First-principles data

A neutral Te vacancy (site 5 of 5) in Zr2Pd3Te10 (space group P-1) (30-atom cell) was studied in r2SCAN-L (remark: doubtful: the average over energy may be far from the value at the Fermi level itself, and can even change the other way), where its electronic density of states near the Fermi level (within about 0.4 eV) equals 0.466 states/eV per atom.
trigonal Zr6ZnSb2 (zirconium zinc antimonide) (space group P31m) was studied in PBEsol, where its electronic density of states near the Fermi level (within about 0.4 eV) equals 0.775 states/eV per atom.
Within PBEsol, monoclinic Y2NiSi2 (yttrium nickel silicide) (space group C2/m) is found to have an electronic density of states near the Fermi level (within about 0.4 eV) of 0.661 states/eV per atom.
A tantalum-on-hafnium substitution (site 3 of 3) in triclinic Hf5Ti2C7 (hafnium titanium carbide) (space group P-1) (1 in 10) was studied in HSE06, where its electronic density of states near the Fermi level (within about 0.4 eV) equals 0.112 states/eV per atom.
Within BEEF-vdW, orthorhombic LaTiO3 (space group Pnma) is found to have an electronic density of states near the Fermi level (within about 0.4 eV) of 0.512 states/eV per atom.
Se substituting for Te (4-fold site) in MoSn3S4Te4 (space group Cm) (1 in 8) was studied in PBEsol (remark: doubtful: the cells may differ in a second way, such as a distortion that only some of them made, so their differences needn't come from the stated change), where its electronic density of states near the Fermi level (within about 0.4 eV) equals 0.453 states/eV per atom.
Within WC+SOC, rutile IrO2 is found to have an electronic density of states near the Fermi level (within about 0.4 eV) of 0.447 states/eV per atom.
A silver-on-rhodium substitution (site 1 of 5) in tetragonal intermetallic FeIr3Rh12 (space group P4/mmm) (8.33% Ag) was studied in optB86b-vdW, where its electronic density of states near the Fermi level (within about 0.4 eV) equals 1.262 states/eV per atom, its near-E_F spin polarization equals -2.02 %, its total magnetic moment per cell equals 3.76 Bohr magnetons and its largest on-site spin moment equals 3.019 Bohr magnetons.